Calculated properties

At the PBEsol level, non-crystalline Ta36Si54C10 (generated by melt quenching) (remark: some light atoms bonded to each other; a learned potential made the glass) shows a minimum C–C nearest-neighbour separation of 1.46 Å, a minimum C–Ta nearest-neighbour separation of 2.06 Å, a minimum C–Si nearest-neighbour separation of 1.84 Å, a minimum Ta–Ta nearest-neighbour separation of 2.78 Å, a minimum Ta–Si nearest-neighbour separation of 2.47 Å and a minimum Si–Si nearest-neighbour separation of 2.24 Å.

At the r2SCAN+rVV10 level, the clean InP(110) surface after uptake of 1.4 N atoms/nm² (A = 1.47 nm² per surface cell) (remark: a rebuilt layer, which a real surface needn't reach; this coverage is unstable against its neighbours, or a lower structure was missed) shows a number of back bonds broken in the simulation cell of 3.

At the r2SCAN + transition-state theory with a kT/h prefactor level, an O vacancy in the near-interface region of La-doped HfO2/SiO2 on Si(001) (1.0 Å into the amorphous HfO2 from interface 2, the first interface of SiO2 with HfO2, total charge 0, reaction: the O vacancy + H2 → 2 H on its cations) (remark: one path at one site in one model; not checked against measurements) shows a log10(k_f/s⁻¹) with zero-point energy correction at 125 °C of 8.5, a log10(k_f/s⁻¹) with zero-point energy correction at 400 °C of 10.5, a log10(k_rev/s⁻¹) with zero-point energy correction at 125 °C of 0.5 and a log10(k_rev/s⁻¹) with zero-point energy correction at 400 °C of 5.8.

At the rev-vdW-DF2 level, Si2H6/IrSi(011) (b < a < c setting, Si-terminated) with 8.9 Cl/nm² preadsorbed (lateral cell area: 1.57 nm²) (remark: this method missed its lab check on clean surfaces) shows an adsorption energy, with more negative values meaning stronger binding of -0.31 eV.

According to r2SCAN, an O atom (bonded to 3 Ga; 3.38 Å from the defect) at an O vacancy holding one H (charge -1; as H on metal; the missing O was bonded to 3 Ga; nearest metals Ga at 1.7 Å, Ga at 1.7 Å, Ga at 2.0 Å, Ga at 3.3 Å and Ga at 3.3 Å) in non-crystalline Ga2O3 (remark: not checked against measurements; a learned potential made the glass; metals trap two of the electrons; without the cell's charged background, about 0.2 eV higher per unit of positive charge; with the core hole its sign may differ) has an initial-state O 1s core-level binding energy shift relative to the O average in the defect-free film of -0.20 eV and an O 1s BE shift (initial state only, same atom, defective minus pristine) of -0.35 eV.

At the HSE06 ΔSCF level, a Si atom (bonded to 4 N at 1.71 to 1.81 Å; 1.8 Å from the defect's centre; 4.3 Å into the amorphous Si3N4 from the interface at the N face (000-1) of Al0.25Ga0.75N) at an N dangling bond (backed by two Si) (charge +1; 3.4 Å into the amorphous Si3N4 from the interface at the N face (000-1) of Al0.25Ga0.75N) in a stack of Si3N4 on the polar faces of Al0.25Ga0.75N (remark: atoms' shifts narrowly missed their lab check; one small model of the interface; the defect has rebonded away from its first site; the frozen core made Si's shifts 12% too large in test molecules) shows an E_B(Si 2p, with defect) − E_B(Si 2p, same atom without defect) of 0.43 eV.

According to rev-vdW-DF2, the band of the antisymmetric Sn-H stretch of SnH3 bonded to Si (2 modes per cell) at the reacting site after the step SnH4(g) → SnH3* + H* (at an adatom and the nearest rest atom (bare Si and bare Si)) on clean Si(111)-2×2 with adatoms (A_cell = 1.5 nm²) (remark: not checked against measurements; the product may have lower forms) has a per-cell infrared absorption intensity for light polarized normal to the surface of 0.1 km/mol.

At the r2SCAN+rVV10 level, a Sn atom (in H2Sn; bonded to 2 H, and to 3 Cu of the surface) of reacted SnH4 (split into H2Sn (on Cu) and 2 × H (on Cu)) on adsorbate-free Cu (111) facet (areal coverage of 1.14 per square nanometer) (remark: other products may be lower) shows a Sn–H bond length of 1.72 Å, a length of the shortest bond from tin to surface copper of 2.59 Å, a d_max(Sn–Cu) to the surface of 2.62 Å and a height h above the top non-H atom of the adsorbate-free slab of 2.1 Å.

At the rev-vdW-DF2 level, cyclo[C(CH2CH3)(SiI3)CHCHCHCH] adsorbed on Co/Si-terminated CoSi2(110) shows a shortest I–Co bond length between adsorbate and surface of 2.69 Å, a longest C–C bond in the adsorbed species of 1.53 Å, a d(C–Si) in the adsorbate of 1.94 Å and a length of the longest Si-I bond within the adsorbed species of 2.54 Å.

According to r2SCAN+rVV10//rev-vdW-DF2, the reaction Al(N(CH3)2)I* → AlI* + N(CH3)2* on Al/Cu-terminated η2-CuAl(001) (axes b < c < a) (remark: the same calculation in rev-vdW-DF2 missed its lab check; a lower path, on which other bonds change too, may exist) has a barrier height from the adsorbed reactant to the transition state of 1.54 eV.

At the HSE06 on r2SCAN geometries level, Zn2SnO4 (P4122) with W on 25% of the Sn sites (3.1×10²¹ cm⁻³) (periodic array of neutral dopants, at the undoped r2SCAN lattice, no spin-orbit coupling) (remark: not checked against measurements) shows a theoretical average energy of the spin-majority W d gap state, referenced to the valence-band maximum of 2.82 eV, a theoretical bottom of the majority-spin tungsten d band inside the band gap above the valence-band edge of 2.66 eV, a theoretical upper edge of the majority-spin W d in-gap level relative to the VBM of 2.97 eV, a filling of the majority-spin tungsten d level in the gap of 100 % and a localization on W of the majority-spin W d level in the gap of 74 %.

At the PBEsol on HSE06 geometries level, Si on Ga's site with added H (charge +2; 2.6 Å into the amorphous InGaZnO4 from the interface; nearest its centre are O at 0.9 Å, H at 1.3 Å and Si at 1.3 Å) in a stack of amorphous HfO2 on an amorphous InGaZnO4 substrate (remark: atoms' shifts narrowly missed their lab check; one small model of the interface; includes a wider rearrangement of the stack) shows a change in Zn 2p binding energy on introducing the defect (initial-state model, single atom, higher in value of 2 kinds of site 2.8 Å from the defect centre) of 0.65 eV, a defect-induced initial-state In 3d CLS of a single atom at 3.2 Å from the centre of the defect of 0.36 eV, a defect-induced initial-state O 1s CLS of a single atom at 3.2 Å from the centre of the defect of 0.00 eV, a defect-induced initial-state Ga 2p CLS of a single atom at 3.5 Å from the centre of the defect of 0.54 eV, a defect-induced initial-state O 1s CLS of a single atom at 3.6 Å from the centre of the defect of 0.44 eV and a defect-induced initial-state Ga 2p CLS of a single atom at 3.8 Å from the centre of the defect of 0.61 eV.

At the PBEsol (partly with r2SCAN force constants) + T-matrix level, Si on In's site in zinc-blende InAs [F-43m] (charge +1) (remark: not checked against measurements; the defect's scattering is probably a little low; a charged defect's resonance can depend on the cell's size; the host's gap nearly or wholly closes in this functional) shows a lowest resonant phonon-scattering frequency, sharp or broad, from the scattering phase shifts of 2.4 THz.

According to HSE06 on r2SCAN geometries, an O atom (bonded to 3 Ga; 2.28 Å from the defect) at an O vacancy holding two H (charge +2; as one H on metal and a hydroxyl; the missing O was bonded to 1 In, 1 Ga and 1 Zn; nearest metals Ga at 2.1 Å, Zn at 2.2 Å, In at 2.7 Å, Ga at 2.8 Å and Zn at 3.1 Å) in amorphous In-Ga-Zn oxide (In:Ga:Zn = 1:4:1) (remark: such values missed their lab check; a learned potential made the glass) has an oxygen-17 quadrupolar coupling C_Q of 5.97 MHz.

At the RPBE + transition-state theory with a kT/h prefactor level, an intact Al–Sn bond near the interface of amorphous Al2O3 on a SnO(001) substrate (0.7 Å into the SnO from interface 1, total charge 0, reaction: Al-Sn + HCl → Al-Cl + H-Sn) (remark: one path at one site in one model; not checked against measurements) shows a log10(k_f/s⁻¹) with zero-point energy correction at 125 °C of 1.2, a log10(k_f/s⁻¹) with zero-point energy correction at 400 °C of 6.2, a log10(k_rev/s⁻¹) with zero-point energy correction at 125 °C of 10.1 and a log10(k_rev/s⁻¹) with zero-point energy correction at 400 °C of 11.5.

At the r2SCAN level, the recoil ejection of MoCl from the surface of monolayer MoS2 containing Cl_S substitutional defects at 1.4 nm⁻² (MoCl incl. shared ligands, outward surface-normal kick, 5 Mo-S, 2 Cl-Mo surface bonds, Mo 1.77 Å below the top atom, 1.40 nm² cell, 0 K) (remark: not checked against measurements) shows a neutral MoCl removal energy at frozen geometry of 10.73 eV.

At the G0W0@ωB97X-D3(BJ)//ωB97X-D3(BJ) level, gaseous AlCl2(NMe3) (name: dichloro(trimethylamine)aluminium) (remark: not checked against measurements) shows an E_B of occupied level 13 (numbered from the HOMO, degenerate levels grouped) of 17.3 eV, an E_B of occupied level 14 (numbered from the HOMO, degenerate levels grouped) of 18.0 eV, an E_B of occupied level 15 (numbered from the HOMO, degenerate levels grouped) of 21.2 eV, an E_B of occupied level 16 (numbered from the HOMO, degenerate levels grouped) of 23.9 eV, an E_B of occupied level 17 (numbered from the HOMO, degenerate levels grouped) of 24.1 eV and an E_B of occupied level 18 (numbered from the HOMO, degenerate levels grouped) of 24.2 eV.

At the HSE06-D3//r2SCAN+rVV10 level, acetylacetone (enol) adsorbed on hydroxylated tetragonal SrTiO3(001), SrO-ended, with 3.3 OH that bridge two Sr and 3.3 lattice OH per nm² (coverage 0.83 per nm², reacted: split into C5H7O2 (on Sr) and H (on O), 1 O-H bond opened) (remark: not checked against measurements; the real surface's reconstruction is left out; the surface is metastable, as it has a lower form; other products may be lower) shows a reactive chemisorption energy, gas-phase reference (negative = exothermic) of -2.00 eV.

At the DD-r2SCAN level, a rhodium-on-gallium substitution in zincblende gallium phosphide (total magnetic moment 0 μB for q = +2 and 1 μB for q = +1) (remark: such barriers missed their lab check, and real ones can be far lower) shows a classical barrier for hole capture at charge state +1 (configuration-coordinate diagram) of 0.00 eV and an activation barrier for capture of a hole at charge +1, Marcus model of 0.00 eV.

According to RPBE-D3//r2SCAN+rVV10, F2* on rutile SnO2(110) fluorinated with 4.7 on-top and 4.7 bridging F per nm² (molecular adsorbate, areal density 0.78 nm⁻²) (remark: not checked against measurements; depends on the slab's thickness) has an E_ad (negative values indicate attraction to the surface) of -0.06 eV.

According to HSE06 ΔSCF on r2SCAN geometries, the nearest metal to an H on metal at interstitial H (charge -1) in In-Ga-Zn oxide (amorphous, 1:2:1 metal atomic ratio) (remark: not checked against measurements; a learned potential made the glass; without the cell's charged background, about 0.2 eV higher per unit of positive charge; most sites include a lasting rearrangement of the glass; most sites probably have a lower form) has a site-averaged Ga 2p CLS (15 Ga sites, site BE minus mean Ga BE in the defect-free film) of -0.33 eV, a ΔE_B(Ga 2p) relative to the Ga average in the defect-free film (minimum of 15 Ga sites) of -0.79 eV, a Ga 2p BE shift vs. the defect-free film's Ga mean (highest of 15 sites occupied by Ga) of 0.25 eV, a Ga 2p core-level binding energy shift relative to the Ga average in the defect-free film, averaged over the 7 sites bonded to 3 O and 1 H of -0.34 eV, a Ga 2p core-level binding energy shift relative to the Ga average in the defect-free film, averaged over the 8 sites bonded to 4 O and 1 H of -0.33 eV and a site-averaged Zn 2p CLS (12 Zn sites, site BE minus mean Zn BE in the defect-free film) of -0.06 eV.

According to HSE06 on r2SCAN geometries, Br_Se-doped wurtzite CdSe (P63mc, 2.78% of Se sites, 4.9×10²⁰ cm⁻³) (periodic doping, neutral charge state, lattice vectors held at pristine r2SCAN+rVV10 values, SOC off) (remark: not checked against measurements) has an energy shift of the top of the valence band on doping, with the cores of the host atoms lined up of -0.037 eV, an unfolded spectral weight of the valence band maximum of 95 %, a bromine character of the valence band edge of 0.3 %, a shift of the conduction band minimum on doping, referenced to the host atomic cores of -0.093 eV, a Bloch character retained by the conduction band edge of 100 % and a Br-projected weight of the conduction-band edge of 0.8 %.

At the r2SCAN level, an In atom (bonded to 6 O at 2.09 to 2.33 Å) in In-Ga-Zn oxide (amorphous, 2:3:1 metal atomic ratio) (pristine, quenched model 8) (remark: such values missed their lab check, which had only other elements; a learned potential made the glass) shows a C_Q(¹¹⁵In) of 125 MHz and an electric field gradient asymmetry parameter of 0.79.

At the RPBE on rescaled r2SCAN geometries level, the V_N–O complex in AlTi2N [P63/mmc] (vacancy creation plus O insertion beside 6 Ti, H2O dissociating to supply O and give off H2, removed N at the pure element's chemical potential) (remark: not checked against measurements) shows an E_sol (no ZPE) of 1.21 eV and a ΔE_sol (with r2SCAN ZPE correction) of 1.00 eV.

At the r2SCAN+rVV10//rev-vdW-DF2 level, the reaction WF6* → WF5* + F* on Si-terminated tetragonal WSi2(112) precovered with 18.5 W per nm² (1.24 nm² cell) (remark: the same calculation in rev-vdW-DF2 missed its lab check on clean surfaces' barriers; the layer is metastable; only an estimate, as no saddle converged) shows a TS energy vs. gas-phase reactant of -5.61 eV.

At the G0W0@ωB97X-D3(BJ)//ωB97X-D3(BJ) level, gaseous Ru(C2H4) (name: (ethylene)ruthenium) (remark: not checked against measurements) shows an E_B of occupied level 13 (numbered from the HOMO, degenerate levels grouped) of 18.8 eV and an E_B of occupied level 14 (numbered from the HOMO, degenerate levels grouped) of 23.2 eV.

According to binary-encounter-Bethe (BEB) theory on G0W0 levels//ωB97X-D3(BJ), gaseous SeMe(SiH3) (name: methyl(silyl)selenium) (remark: not checked against measurements) has an electron-impact ionization rate constant (Maxwellian EEDF, T_e = 2 eV) of 5.3e-16 m³/s, an electron-impact ionization rate constant (Maxwellian EEDF, T_e = 3 eV) of 3.8e-15 m³/s, an electron-impact ionization rate constant (Maxwellian EEDF, T_e = 5 eV) of 2.2e-14 m³/s and an electron-impact ionization rate constant (Maxwellian EEDF, T_e = 10 eV) of 1e-13 m³/s.

According to rev-vdW-DF2 with HSE06 band edges, a cerium-on-aluminum substitution in magnesium aluminate spinel [Fd-3m] (Δμ_i = 0 for all elements, relative to the elemental phases) (remark: not converged with the cell's size; not checked against measurements) has a ΔH_f (E_F = E_VBM + E_g/2) of 2.40 eV and a ground-state defect charge for E_F − E_V = E_g/2 of 1 e.

According to binary-encounter-Bethe (BEB) theory on G0W0 levels//ωB97X-D3(BJ), gaseous GaH3 (name: gallium trihydride) (remark: not checked against measurements) has a total ionization cross section at an incident electron energy of 12 eV of 0.135 Å², a total ionization cross section at an incident electron energy of 15 eV of 0.829 Å², a total ionization cross section at an incident electron energy of 20 eV of 1.97 Å², a total ionization cross section at an incident electron energy of 30 eV of 3.38 Å², a total ionization cross section at an incident electron energy of 50 eV of 4.41 Å² and a total ionization cross section at an incident electron energy of 70 eV of 4.57 Å².

At the ωB97M-V/SMD//B3LYP-D4 with no outer waters level, aqueous [Ce(C7H4O3)(H2O)6]⁺ (square antiprismatic, doublet, ligand bound by 1 carboxyl O and 1 phenolic O; ligand, in any protonation state: salicylate) shows a Wiberg bond order from Ce to the ligand's phenolic O of 0.63, a WBI of the Ce–O bond to the ligand's carboxyl group of 0.51, a lowest Ce–O(H2O) WBI of 0.25 and a max. WBI(Ce–OH2) of 0.29.

At the HSE06 on r2SCAN+rVV10 geometries level, the polar Pca2₁ phase of ZrO2 with 12.5 cat.% Ti (ε = 0% (biaxial), (111) film, Zr28Ti4O64 SQS supercell, uniform P reversal along the tetragonal-mediated path) (remark: not checked against measurements) shows an activation barrier for ferroelectric switching of 32.7 meV per formula unit.

According to rev-vdW-DF2, Ni(CH3N(CH3)CH2CHN(CH3)CH3)Cl2 adsorbed on Ni/Si-terminated NiSi(010) (axes b < a < c) (remark: some starts fell apart, so it may be short-lived) has a length of the longest C-N bond within the adsorbed species of 1.53 Å, a d_C–C of the adsorbed species of 1.53 Å and a length of the longest Ni-Cl bond within the adsorbed species of 2.47 Å.